interstitial O at the metastable form of the coincidence interface of Si-terminated NiSi2(111) with O-terminated α-quartz SiO2(0001), one solute atom per 0.88 nm², matched at 7:4 surface cells, rotated by 19.1°, SiO2 strained by 2.4% and 2.4%; DFT-r2SCAN (remark: not checked against measurements; an idealized interface, with no sites tried inside the SiO2; the partner has distorted; the clean interface may be only metastable; the conductor would break within itself first; the fracture surfaces are metastable; the bare oxygen-rich face may have a lower form); free-surface segregation energy from an interstitial site in bulk NiSi2 (negative if bound) (solute on the NiSi2 fracture surface): -3.16 eV
interstitial O at the coincidence interface of Si-terminated NiSi2(111) with Ti-terminated TiN(111), 1 solute per 0.88 nm², 7:12 surface unit cell match, twist angle 10.9°, TiN strain -2.8% and -2.8%; DFT-r2SCAN (remark: not checked against measurements; an idealized interface, with no sites tried inside the TiN; the conductor would break within itself first); free-surface segregation energy from an interstitial site in bulk NiSi2 (negative if bound) (solute on the NiSi2 fracture surface): -1.43 eV
interstitial C at the Si-terminated NiSi₂(111)/Ta-terminated WC-type TaN(0001) coincidence interface, 1 solute per 0.88 nm², 7:12 surface unit cell match, twist angle 10.9°, TaN strain -1% and -1%; DFT-r2SCAN (remark: not checked against measurements; an idealized interface, with no sites tried inside the TaN; the host has moments that may be an artifact; the conductor would break within itself first); free-surface segregation energy from an interstitial site in bulk NiSi2 (negative if bound) (solute on the TaN fracture surface): -3.83 eV